Simulation summary

Within LDA, fluorite ceric oxide is found to have a bulk modulus of 206 GPa. Measurements on it find a bulk modulus of 230 GPa (fluorite, pressure derivative 4, diamond anvil cell compression).
Nb3CN (space group R3m) (constrained to the Zr3CN lattice) was studied in PBE, where its density of states within about 0.2 eV of the Fermi level equals 0.690 states/eV per atom.
Sr3HfTiO7 (space group I4mm) (+2.4% [100] uniaxial strain, lateral dimensions fixed) was studied in PBEsol, where its calculated smallest direct gap equals 2.069 eV.
ordered YIn0.5Ga0.5O3 (space group P-6m2) (uniaxially strained by +2% along [11-20]) was studied in PBEsol, where its mean electron effective mass equals 0.37 m_e.